formula & symmetry & functional & result \\
\hline
Pt$_{15}$Mn$_4$Ti & #123 & r2SCAN & mean Bader charge (Ti) 1.70 e; mean Bader charge (Mn) 1.12 e; mean Bader charge (Pt) -0.41 e \\
Sr2MgIr3Sn4 & P-4m2 & r2SCAN & interband ε2 (0.5 eV) 72; interband ε2 (0.75 eV) 52; interband ε2 (1 eV) 35; interband ε2 (1.25 eV) 21; interband ε2 (1.5 eV) 17; interband ε2 (2 eV) 11 \\
Pd$_4$Ti$_2$HfAs$_4$ & #6 & r2SCAN & electrons per atom (filled shells, Hf 5d) 3.1; band centre from the Fermi level (filled shells, Hf 5d) -3.18 eV; electrons per atom (filled shells, Ti 3d) 2.9; band centre from the Fermi level (filled shells, Ti 3d) -2.26 eV; electrons per atom (filled shells, Pd 4d) 9.2; band centre from the Fermi level (filled shells, Pd 4d) -3.76 eV \\
Pu$_3$I$_3$Cl$_5$ & #189 & r2SCAN+U & site moments (Pu) 5.04 μB; site moments (I) -0.04 μB \\
GaZn$_2$Te$_4$ & #121 & r2SCAN+rVV10 & colour CIELAB (L*) 54; colour CIELAB (a*) -7; colour CIELAB (b*) -10; colour CIELAB (C*) 13 \\
AgBi2IrO6 & R3 & r2SCAN & interband ε2 (0.5 eV) 31; interband ε2 (0.75 eV) 27; interband ε2 (1 eV) 10; interband ε2 (1.25 eV) 2.0; interband ε2 (1.5 eV) 3.3; interband ε2 (2 eV) 2.9 \\
ZnCo$_2$Si & #225 & r2SCAN & electrons per atom (filled shells, Co 3d) 8.1; band centre from the Fermi level (filled shells, Co 3d) -2.00 eV; electrons per atom (filled shells, Zn 3d) 9.9; band centre from the Fermi level (filled shells, Zn 3d) -7.79 eV; electrons per atom (filled shells, Si 3p) 3.3; band centre from the Fermi level (filled shells, Si 3p) -5.02 eV \\
MgRh2Sb & P4/mmm & r2SCAN & permittivity at 633 nm (ε1) 0.88; permittivity at 633 nm (ε2) 16 \\